First-principles data

Within r2SCAN (on a learned potential's structures, which DFT didn't relax again where its forces were small, with any size correction from that potential's own relaxations), pyrochlore Lu2Ge2O7 (space group No. 227) (ion: Cu, by: interstitial, directions: 1) is found to have an interstitial Cu migration barrier along the lowest-energy path of 1.89 eV.
orthorhombic TaWTcC2N (space group No. 25) was studied in r2SCAN, where its shear modulus equals 265 GPa and its E equals 646 GPa.
Within r2SCAN+rVV10, ZnB2O4 (space group Pc) is found to have a mean atomic volume of 8 Å³ per atom.
rhombohedral ordered YTe0.5Se0.5 (space group No. 160) was studied in PBEsol, where its bulk modulus B0 equals 77 GPa.